Calculated properties

hexagonal La2O3 (P-3m1, No. 164), N_O–Sr_La complex, charge +3, spin 1/2, on the O site with 4 La at a mean 2.39 Å, about C1 symmetry, nucleus: La with 6 O at 2.36 to 2.60 Å and 1 N at 2.68 Å, 2.68 Å from the atom with the most spin, mean of 2 alike by DD-PBE0 on HSE06 geometries (remark: the isotropic part lacks core polarization) → isotropic hyperfine constant a_iso of ¹³⁹La -11.2 MHz, anisotropic ¹³⁹La hyperfine coupling constant b (A∥ = a + 2b) 1.24 MHz